Computed values

Calculations on triclinic Sr2Pt7O18 (P-1) with r2SCAN yield a volume dependence of the magnetic moment, ∂ln m/∂ln V of 0.05 and an incompressibility K of 137 GPa. With r2SCAN, we obtain for tetragonal Fe2CoIr9 (P4/mmm) a volume dependence of the magnetic moment, ∂ln m/∂ln V of 0.86 and an incompressibility K of 309 GPa. Calculations on hexagonal Mg3CoPd2Sn3 (P-62m) with r2SCAN yield a volume dependence of the magnetic moment, ∂ln m/∂ln V of 2.68 and an incompressibility K of 89.0 GPa. Calculations on tetragonal YCr2Fe2 (I4/mmm) with r2SCAN yield a volume dependence of the magnetic moment, ∂ln m/∂ln V of 2.23 and an incompressibility K of 67.8 GPa. With r2SCAN, we obtain for tetragonal CrPt6Cu (P4/mmm) a volume dependence of the magnetic moment, ∂ln m/∂ln V of 1.10 and an incompressibility K of 239 GPa. Calculations on Sc4Ni2RhGa (R-3m) with r2SCAN yield a volume dependence of the magnetic moment, ∂ln m/∂ln V of 6.23 and an incompressibility K of 112 GPa. With r2SCAN, we obtain for Zr3Ti2Au3 (P63/mcm) a volume dependence of the magnetic moment, ∂ln m/∂ln V of 0.33 and an incompressibility K of 139 GPa. Calculations on tetragonal VFeZn2 (I4/mmm) with r2SCAN yield a volume dependence of the magnetic moment, ∂ln m/∂ln V of 1.95 and an incompressibility K of 114 GPa. With r2SCAN+U, we obtain for Sr2FeTaO6 (P21/c) a volume dependence of the magnetic moment, ∂ln m/∂ln V of 0.04 and an incompressibility K of 173 GPa. Calculations on V3O4F2 (P-1) with r2SCAN+U yield a volume dependence of the magnetic moment, ∂ln m/∂ln V of 0.16 and an incompressibility K of 180 GPa. With r2SCAN, we obtain for orthorhombic Dy2Co2Al (Immm) (remark: 4f moments left out) a volume dependence of the magnetic moment, ∂ln m/∂ln V of 3.49 and an incompressibility K of 82.9 GPa. With r2SCAN+rVV10, we obtain for monoclinic Y4IrTe2Se (P2/m) a volume dependence of the magnetic moment, ∂ln m/∂ln V of 2.67 and an incompressibility K of 67.5 GPa. With r2SCAN, we obtain for monoclinic YScCr2Si2C (Cm) a volume dependence of the magnetic moment, ∂ln m/∂ln V of 2.60 and an incompressibility K of 107 GPa. Calculations on tetragonal VNiRuGe (I-4m2) with r2SCAN yield a volume dependence of the magnetic moment, ∂ln m/∂ln V of 1.26 and an incompressibility K of 231 GPa. Calculations on monoclinic La4IrAu2 (C2/m) with r2SCAN yield a volume dependence of the magnetic moment, ∂ln m/∂ln V of -2.23 and an incompressibility K of 45.3 GPa. With r2SCAN, we obtain for K2CuF4 (I4/mmm) a volume dependence of the magnetic moment, ∂ln m/∂ln V of -0.05 and an incompressibility K of 47.6 GPa. Experimentally, K2CuF4 (tetragonal) has a bulk modulus of 37.63 GPa (298 K, adiabatic, Hill average of measured single-crystal constants, Brillouin scattering).